Within r2SCAN, an O vacancy–NH complex near the amorphous SiO2/amorphous InGaZnO4 interface (model 2) (a-InGaZnO4 side of interface 1, d = 3.2 Å) (remark: one site in one model; shallow levels aren't counted; the passivant doesn't stay bonded at the defect; includes a wider rearrangement of the stack) is found to have an energetically favored charge state with the Fermi level at the top of the valence band of amorphous InGaZnO4 of 2 e and a charge state of lowest formation energy at the conduction band minimum of amorphous InGaZnO4 of 0.00 e.